Calculated properties

Q: What does Meep, on r2SCAN+rVV10 give for VTe3 [Cmcm]?
A: The wire-grid extinction ratio at 248 nm is 20.2 dB and the wire-grid transmittance at 248 nm is 46 %.

Task: estimate the r2SCAN+U result for Ba6HgMn4O15 [R32].
Answer: shear modulus 47 GPa and Young's modulus 122 GPa

Task: estimate the DFT-r2SCAN result for Hf3Ti2GeO12 [I4_1/a].
Answer: density 7.90 g/cm³ and energy above competing phases 8 meV/atom

Experimentally, LiInTe2 (I-42d) has a band gap of 1.46 eV (chalcopyrite).
Q: What does DFT-HSE06 give for chalcopyrite LiInTe2 [I-42d]?
A: The calculated band gap is 2.31 eV.

Q: What does DFT-r2SCAN give for YTaPt2Sn2 [I-42d]?
A: The bulk modulus is 138 GPa.

Task: estimate the DFT-r2SCAN result for the (021) surface of GdFeNi2Cu2 [Cmmm].
Answer: surface energy 1.83 J/m2

Q: What does DFT-r2SCAN give for LaGd4Y3O8Te2F4 [P4mm]?
A: The formation energy is -3.72 eV/atom.

Q: What does Boltzmann equation in r2SCAN+U give for Cu2Ta4O11 [C2/c] (temperature: 300)?
A: The mean lattice thermal conductivity in r2SCAN+U at 300 K is 2.29 W/(m K), the mean width of the phonons, as a share of their frequency, in r2SCAN+U at 300 K is 3.3 % and the share of the lattice thermal conductivity that is tunnelling between modes at 300 K by the Boltzmann equation in r2SCAN+U is 28.47 %.